According to rev-vdW-DF2//r2SCAN+rVV10, Ni(acac)2 on α-Al₂O₃(0001) bearing 15.3 nm⁻² bridging OH (not dissociated, surface concentration 0.73E14 cm-2) (remark: not checked against measurements) has an adsorption energy, defined as E(adsorbate/surface) − E(surface) − E(free adsorbate) of -1.49 eV.
At the HSE06 on r2SCAN geometries level, a Ga atom (bonded to 4 O; 3.11 Å from the defect) at interstitial H (charge -1; as H on metal; nearest metals Zn at 1.6 Å, Ga at 2.6 Å, Zn at 2.6 Å, Zn at 3.0 Å and Ga at 3.1 Å) in amorphous Ga-Zn oxide (Ga:Zn = 1:1) (remark: such values missed their lab check; a learned potential made the glass; usually not the lowest form at this charge; the sign means little, as η is near 1) shows a ⁷¹Ga quadrupolar coupling constant C_Q of 20.3 MHz.
According to scalar-relativistic r2SCAN, an isolated pair of neutral Cl and Co atoms (lowest electronic state found, positive if the Co end is positive) has a dipole moment function μ(R) at R = 0.2 Å of -3.60 D, a dipole moment function μ(R) at R = 0.25 Å of -5.10 D, a dipole moment function μ(R) at R = 0.3 Å of -3.73 D, a dipole moment function μ(R) at R = 0.35 Å of -2.55 D, a dipole moment function μ(R) at R = 0.4 Å of -1.71 D and a dipole moment function μ(R) at R = 0.45 Å of -1.34 D.
At the HISS level, O vacancy with added F near the amorphous SiO₂/amorphous InGaZnO₄ interface (model 2) (a-InGaZnO₄ side of interface 2, d = 2.1 Å) (remark: one site in one model; not checked against measurements) shows an E_b(F) at constant q = +1 (vs. free F atom, E_b > 0 means bound) of 6.63 eV.
At the ωB97M-V/SMD//B3LYP-D4 level, the aqueous GeCl₂(OH)-OGeH₃ + HF₂⁻ reaction (Ge–O cleavage, GeO₂ cluster model) (plus 3 explicit H2O, etchant conc. 1 M, proceeding associatively on a path other than the lowest found) (remark: this method missed its lab check) shows a Gibbs free energy barrier at 25 °C (largest rise from the reactants or any preceding minimum) of 32.9 kJ mol⁻¹.
According to r2SCAN, (Sc, Nb) co-doped monoclinic Hf₀.₅Zr₀.₅O₂ (P21/c) with 12.5% Sc and 12.5% Nb on the cation sites (fully relaxed Hf₁₂Zr₁₂Sc₄Nb₄O₆₄ supercell, one special quasi-random structure) (remark: not checked against measurements) has a shortest cell edge in the pseudocubic setting of 5.106 Å, a length of the middle pseudocubic axis of 5.177 Å and a maximum pseudocubic lattice parameter of 5.291 Å.
At the rev-vdW-DF2 level, the band of the rock of CH2 bonded to C and N (mixed with the rock of CH3 bonded to C; the lower in wavenumber of 2 such; 2 modes per cell) at the reacting site after the step O-H* + Hf(NEtMe)4 → O-Hf(NEtMe)3* + HNEtMe on Ge(100)-(2×1), with one OH and one H on each dimer, and every OH on the same side of the row (1.3 nm² cell) (remark: the product may have lower forms) shows an intensity-weighted average harmonic wavenumber of 774 1/cm.
At the ωB97M-V//ωB97X-D3(BJ) level, gaseous EtNH2 (name: ethylamine) shows a vertical ionisation energy (VIE) of 9.49 eV and an adiabatic IE of 8.72 eV.